{"formula": "Cu3CoSc4", "sg": "P4/mmm, tetragonal", "xc": "PBEsol", "remark": "without LO-TO splitting", "top zone-centre optical mode [cm-1]": 278}
{"formula": "Cr2TeO6 (001)", "sg": "P42/mnm, tetragonal", "case": "film thickness 4.6 Å", "xc": "r2SCAN", "surface energy γ [J m⁻²]": 2.12}
{"formula": "Au3V (001)", "sg": "P4/nmm, tetragonal", "case": "film thickness 13.3 Å", "xc": "LDA", "remark": "doubtful: it includes the strain energy of another functional's geometry", "surface energy γ [J m⁻²]": 1.69}
{"formula": "HfZr2S5Te", "sg": "P1", "xc": "CAM-B3LYP", "theoretical band gap [eV]": 3.99}
{"formula": "ScRbF2Cl2", "sg": "P4/mmm, tetragonal", "xc": "PBEsol", "VRH shear modulus G [GPa]": 23.43, "E_VRH [GPa]": 59.81, "elastic stiffness c11 [GPa]": 131.3, "elastic stiffness c12 [GPa]": 13.42, "elastic stiffness c13 [GPa]": 15.79, "elastic stiffness c33 [GPa]": 66.79}
{"formula": "GaRaAs", "sg": "P3m1, trigonal", "xc": "PET-MAD-S 1.6 (machine-learned potential)", "VRH shear modulus G [GPa]": 12.56, "E_VRH [GPa]": 34.04, "elastic stiffness c11 [GPa]": 52.43, "elastic stiffness c12 [GPa]": 24.85, "elastic stiffness c13 [GPa]": 37.06, "elastic stiffness c33 [GPa]": 52.99}
{"formula": "AuAg2", "sg": "Fddd", "case": "Cd substituting for Ag (next to 8 Ag and 4 Au), 1 in 16", "xc": "HISS", "near-Fermi-level density of states (DOS, window half-width ≈ 0.4 eV) [states/eV per atom]": 0.232}
{"formula": "InHg2AgSe2S2", "sg": "Fmm2, orthorhombic", "xc": "mBEEF", "cell volume per atom [Å³ per atom]": 27.3}
{"formula": "PdSe2", "sg": "Pa-3", "xc": "mBEEF", "near-Fermi-level density of states (DOS, window half-width ≈ 0.4 eV) [states/eV per atom]": 0.546}
{"formula": "Ga2SSe2", "sg": "Cc, monoclinic", "xc": "HSE06", "length of lattice vector a [Å]": 11.70, "b lattice parameter [Å]": 6.656, "cell length c [Å]": 7.405}
{"formula": "GaAlY4Ca2O2", "sg": "I4/mmm, tetragonal", "xc": "r2SCAN", "formation energy [eV/atom]": -1.52}
{"formula": "Al7RhRu6", "sg": "P4/mmm, tetragonal", "case": "Mn_Ru (site 3 of 3), 16.7% Mn doping", "xc": "HISS", "near-Fermi-level density of states (DOS, window half-width ≈ 0.4 eV) [states/eV per atom]": 0.373, "spin polarization ratio near the Fermi energy [%]": 0.80, "cell spin magnetic moment [Bohr magnetons]": 3.225, "max. atomic spin moment ms [Bohr magnetons]": 3.866}
{"formula": "Ta3Te4 (0001)", "sg": "P63/m, hexagonal", "case": "film thickness 3.6 Å", "xc": "HSE06", "work function φ [eV]": 4.15}
{"formula": "Fe2RuOsP4", "sg": "Pm, monoclinic", "xc": "PBEsol", "near-Fermi-level density of states (DOS, window half-width ≈ 0.4 eV) [states/eV per atom]": 0.462, "spin polarization ratio near the Fermi energy [%]": -8.53, "VRH shear modulus G [GPa]": 125.5, "E_VRH [GPa]": 320.4, "highest zone-center phonon frequency of the computed cell [cm-1]": 465.6, "max. atomic spin moment ms [Bohr magnetons]": 0.192}
{"formula": "GaCoMo", "sg": "I4mm, tetragonal", "xc": "PET-OMat-S (machine-learned potential)", "remark": "without LO-TO splitting", "top zone-centre optical mode [cm-1]": 240}
{"formula": "BaI4", "sg": "P-1", "case": "(100) surface, 23.0 Å film", "xc": "HISS", "theoretical band gap [eV]": 2.49}
{"formula": "Mo2Nb3", "sg": "I4/mmm, tetragonal", "xc": "r2SCAN", "length of lattice vector a [Å]": 3.229, "cell length c [Å]": 16.22}
{"formula": "GaHf5Sb3", "sg": "P63/mcm, hexagonal", "case": "Bi_Sb, 1 out of 12", "xc": "PBEsol", "substitution energy E_sub [eV]": 0.93}
{"formula": "Ni3O4", "sg": "I41/amd, tetragonal", "xc": "PBEsol", "remark": "doubtful", "length of lattice vector a [Å]": 5.678, "cell length c [Å]": 8.026}
{"formula": "Zn2OS", "sg": "I-42d, tetragonal", "xc": "PBEsol", "frequency of the lowest Γ-point optical mode (negative values denote imaginary frequencies) [cm-1]": 97.60}
{"formula": "RuKO3 (010)", "sg": "P21/c, monoclinic", "case": "film thickness 8.2 Å", "xc": "HSE06", "VBM depth below vacuum [eV]": 5.45}
{"formula": "CdPt5P", "sg": "P4/mmm, tetragonal", "xc": "r2SCAN", "length of lattice vector a [Å]": 3.935, "cell length c [Å]": 7.101}
{"formula": "Ga2In3ScN6", "sg": "P3m1, trigonal", "case": "V_N^{×} (site 3 of 6), supercell size: 36 atoms", "xc": "HSE06", "theoretical maximum gap around the Fermi energy [eV]": 1.703, "theoretical gap between the highest occupied and lowest unoccupied levels [eV]": 0.000, "max. atomic spin moment ms [Bohr magnetons]": 0.072}
{"formula": "CoAsTe", "sg": "P213, cubic", "xc": "PBEsol", "formation energy [eV/atom]": -0.30}